Simulation summary

tetragonal (P42/nmc) Hf0.5Zr0.5O2:Gd with Gd at a cation-site fraction of 18.8% and compensating V_O at an O-site fraction of 4.69%, fully relaxed, single Hf13Zr13Gd6O61 SQS by r2SCAN+rVV10 (remark: the tetragonal cell is distorted, and is tetragonal only on average; nearer to cubic than to tetragonal) → effective coordination number of Gd 7.4, mean bond length of Gd 2.354 Å, effective coordination number of Hf 6.7, mean bond length of Hf 2.136 Å, effective coordination number of Zr 6.7, mean bond length of Zr 2.157 Å
tetragonal (P42/nmc) Hf0.5Zr0.5O2:Gd with Gd at a cation-site fraction of 12.5% and compensating V_O at an O-site fraction of 3.12%, coherent with the (111) plane of the polar phase at -2% biaxial strain, in its own most stable orientation, one SQS supercell (Hf14Zr14Gd4O62) by r2SCAN+rVV10 (remark: the tetragonal cell is distorted, and is tetragonal only on average; nearer to cubic than to tetragonal) → effective coordination number of Gd 7.5, mean bond length of Gd 2.342 Å, effective coordination number of Hf 6.8, mean bond length of Hf 2.130 Å, effective coordination number of Zr 6.9, mean bond length of Zr 2.159 Å
polar Pca2₁ HfO2 with cation-site fractions of 12.5% Gd and 12.5% Nb, fully relaxed, single Hf24Gd4Nb4O64 SQS by r2SCAN+rVV10 → effective coordination number of Gd 6.7, mean bond length of Gd 2.283 Å, effective coordination number of Hf 6.7, mean bond length of Hf 2.133 Å, effective coordination number of Nb 6.2, mean bond length of Nb 2.035 Å
tetragonal (P42/nmc) HfO2:Gd with Gd at a cation-site fraction of 12.5% and compensating V_O at an O-site fraction of 3.12%, coherent with the (111) plane of the polar phase at -2% biaxial strain, in its own most stable orientation, one SQS supercell (Hf28Gd4O62) by r2SCAN+rVV10 (remark: the tetragonal cell is distorted, and is tetragonal only on average) → effective coordination number of Gd 7.7, mean bond length of Gd 2.353 Å, effective coordination number of Hf 6.7, mean bond length of Hf 2.129 Å, effective coordination number of O 3.5, mean bond length of O 2.149 Å
dual cation-doped m-Hf0.5Zr0.5O2 (P21/c) with Gd on 12.5% and Ti on 6.25% of cation sites and charge-compensating vacancies on 3.12% of O sites, fully relaxed, single Hf13Zr13Gd4Ti2O62 SQS by r2SCAN+rVV10 → effective coordination number of Gd 6.4, mean bond length of Gd 2.285 Å, effective coordination number of Hf 6.5, mean bond length of Hf 2.120 Å, effective coordination number of Zr 6.6, mean bond length of Zr 2.142 Å
anatase TiO2 with 1 Gd for Ti and 1 interstitial H in 8 formula units, lowest arrangement found, stress-free, space group P1 by r2SCAN+rVV10 (remark: not checked against measurements) → effective coordination number of Gd 5.8, largest displacement of Gd from its ideal site 0.09 Å, largest displacement of O from its ideal site 0.84 Å, mean bond length of H 0.974 Å, shortest bond of H 0.974 Å, effective coordination number of H 1
antipolar orthorhombic (Pbca) Hf0.5Zr0.5O2 with Gd on 6.25% of the cation sites, Si on 3.12% of the cation sites and compensating vacancies on 1.56% of the O sites, stress-free, one quasi-random Zr15Hf14Gd2SiO63 cell by r2SCAN+rVV10 → effective coordination number of Gd 6.8, mean bond length of Gd 2.301 Å, effective coordination number of Hf 6.7, mean bond length of Hf 2.135 Å, effective coordination number of Zr 6.6, mean bond length of Zr 2.138 Å
polar Pca2₁ ZrO2 with cation-site fractions of 3.12% Gd and 3.12% Ta, fully relaxed, single Zr30GdTaO64 SQS by r2SCAN+rVV10 → effective coordination number of Gd 6.8, mean bond length of Gd 2.290 Å, effective coordination number of Zr 6.7, mean bond length of Zr 2.146 Å, effective coordination number of Ta 6.5, mean bond length of Ta 2.046 Å